DFT results

Within r2SCAN shifted to the HSE06 gap, CaSmCuO₃Cl (P4/nmm, no. 129) is found to have a refractive index in the long-wavelength limit of 2.09, an electronic dielectric constant of 4.35, an optical constant n at 589 nm of 2.19, a static electronic birefringence of 0.319, a refractive-index anisotropy at 589 nm of 0.438 and a V-number of 11.
Within HSE06 hybrid DFT, V₃TeCl₇ (P3m1, no. 156) is found to have a max abs(m) in V atomic spheres of 1.81 μB and a max abs(m) in Te atomic spheres of 0.13 μB.
dithallium triselenide (Tl₂Se₃) (C2/c, no. 15) was studied in r2SCAN+rVV10, where its bulk modulus equals 28 GPa.
Within r2SCAN meta-GGA, Gd₃Pd₇P₄ (C2/m, no. 12) is found to have a normalized volume derivative of the magnetic moment, (V/M)(dM/dV) of 0.02 and a bulk modulus −V(∂P/∂V) of 139 GPa.
CsNaLiBr₃ (Cmcm, no. 63) was studied in r2SCAN+rVV10, where its formation energy per atom equals -1.86 eV atom⁻¹.
Within r2SCAN meta-GGA, Co2HfSi (Fm-3m) is found to have an on-site magnetic moment m_Co of 1.18 μB, an on-site magnetic moment m_Hf of -0.11 μB and an on-site magnetic moment m_Si of 0.03 μB.
Within r2SCAN meta-GGA, Cu₃AgAl₂ (C2/c, no. 15) is found to have a n(Cu 3d) per atom summed over filled states of 9.7, a DOS-weighted average of E − EF over occupied Cu 3d states of -3.53 eV, a n(Ag 4d) per atom summed over filled states of 9.7, a DOS-weighted average of E − EF over occupied Ag 4d states of -6.36 eV, a n(Al 3p) per atom summed over filled states of 2.7 and a DOS-weighted average of E − EF over occupied Al 3p states of -4.20 eV.
Ba₂CoAuN (P4/mmm, no. 123) was studied in r2SCAN meta-GGA, where its bulk modulus equals 61 GPa.
Ba2TiO3(TeO3) (R3) was studied in r2SCAN meta-GGA, where its nearest-neighbour Ti–O distance equals 1.81 Å, its nearest-neighbour Te–O distance equals 1.96 Å and its nearest-neighbour Ba–O distance equals 2.77 Å.
Within r2SCAN meta-GGA, half-Heusler MgNiBi is found to have a stiffness coefficient c11 of 133 GPa, a stiffness coefficient c12 of 50.4 GPa and a stiffness coefficient c44 of 38.0 GPa.
La2Ir4ZnSb3 (P-4m2) was studied in r2SCAN meta-GGA, where its shear modulus μ equals 48.0 GPa, its Young's modulus (Y) equals 130 GPa, its Poisson's ratio equals 0.35, its calculated density equals 11.7 g cm⁻³, its bulk modulus −V(∂P/∂V) equals 144 GPa and its universal elastic anisotropy (AU) equals 0.25.
CrV₅(PO₄)₆ (P1, no. 1) was studied in r2SCAN+U, where its net magnetization equals 0.03 μB per atom.
MoNiIr2 (I4/mmm) was studied in r2SCAN meta-GGA, where its spectral position of the reflectivity minimum equals 630 nm and its dip reflectivity R_dip equals 60 %.
Within r2SCAN+rVV10, Y₅RuSb₂ (Pnma, no. 62) is found to have a n(Y 4d) per atom summed over filled states of 2.1, a DOS-weighted average of E − EF over occupied Y 4d states of -2.00 eV, a n(Ru 4d) per atom summed over filled states of 7.5, a DOS-weighted average of E − EF over occupied Ru 4d states of -2.05 eV, a n(Sb 5s) per atom summed over filled states of 1.5 and a DOS-weighted average of E − EF over occupied Sb 5s states of -9.89 eV.
Within r2SCAN+U, AgPdCrO₄ (Imma, no. 74) is found to have a hydrostatic pressure coefficient of the energy gap of -1.7 meV/GPa, a calculated bandgap volume deformation potential αV of 0.28 eV, a calculated slope of the minimum direct gap vs. ln(V/V0) of 0.40 eV, a normalized volume derivative of the magnetic moment, (V/M)(dM/dV) of 0.31 and a bulk modulus −V(∂P/∂V) of 162 GPa.
Within r2SCAN+rVV10, ZnIBr₂ (P1, no. 1) is found to have a me* at 18° from the (010) plane normal of 2.1 mₑ and an effective mass mn* for electrons 7° away from the a axis of 7.7 mₑ.